DFT results

When CdI2-type nickel dioxide is calculated with r2SCAN+rVV10, the lattice constant a is 2.772 Å, the lattice constant c is 4.335 Å, the density is 5.221 g/cm³, the mean distance to the nearest neighbour is 1.856 Å and the mean distance from Ni to its 6 nearest neighbours is 1.856 Å.
When SnZrS₄ (C2/m) is calculated with BEEF-vdW (remark: doubtful: it includes the strain energy of another functional's geometry), the formation energy is -0.96 eV per atom.
We ran DFT (r2SCAN) on GaAlZnV (Pmm2) (superlattice with 4/4 periodicity) and found that its calculated band gap is 0.00 eV.
When zinc-blende germanium carbide (F-43m) is calculated with QSGW, the calculated band gap is 2.54 eV.
We ran RPA@r2SCAN on 3R-niobium diselenide and found that its formation energy is -0.94 eV per atom.
When RhMnAu₂S₄ (P2) (superlattice with 1/1 periodicity) is calculated with DFT (LDA), the density of states within about 0.4 eV of the Fermi level is 0.418 states/eV per atom, the spin polarisation near the Fermi level is -67.17 % and the largest spin moment on one atom is 1.916 μB.
When RhFeTi₂ (Fm-3m) is calculated with WC, the magnetic moment is 0.13 μB per atom.
When NiCoPtIr₃ (Pm) (superlattice with 1/1 periodicity) is calculated with vdW-DF-cx, the magnetic moment is 0.47 μB per atom.
When Cu₂Co (Cmcm) is calculated with EAM (force field), the shear modulus (Hill average) is 55.63 GPa, the Young's modulus (Hill average) is 145.8 GPa, the highest zone-centre vibration of the computed cell is 283.9 cm⁻¹, the Poisson's ratio (Hill average) is 0.310, the longitudinal speed of sound in a polycrystal is 4.787 km/s and the transverse speed of sound in a polycrystal is 2.511 km/s.
When SnNi₆Sb (R-3m) (superlattice with 2/2 periodicity) is calculated with DFT (r2SCAN), the volume is 12.6 Å³ per atom.
We ran PET-OMat-S (machine-learned potential) on Mn4BC (Pbcm) (2 + 2 superlattice) and found that its bulk modulus is 249 GPa.
When MgTiIrZn (F-43m) is calculated with DFT (r2SCAN), the reflectance at 589 nm is 56.06 %, the refractive index at 589 nm is 3.656, the extinction coefficient at 589 nm is 3.406, the refractive index at 193 nm is 1.108 and the extinction coefficient at 193 nm is 2.152.